Simulation summary

crystal  case  method  remark  s-projected atomic spin population (PAW sphere) [electrons]
low-density amorphous InGaZnO4 (5.53 g/cm³)  H atom (neighbours Ga at 1.58 Å (which has 3 O); nearest O at 2.44 and 2.61 Å) at an O vacancy holding one H (charge 0; as H on metal; the missing O was bonded to 1 In, 2 Ga and 1 Zn; nearest metals Ga at 1.8 Å, In at 2.5 Å, Ga at 2.6 Å, Zn at 2.6 Å and Zn at 3.3 Å)  LAK on r²SCAN geometries  a learned potential made the glass; it may ionize in a larger cell; this form is never the stable one in HSE06  0.003